Calculated properties

Crystal	Space group	Method	Remark	Calculated band gap [eV]
ordered Bi$_{2}$Se$_{2.5}$Te$_{0.5}$	#12	LDA	doubtful: the gap is so narrow that the bands may be crossed or inverted	0.14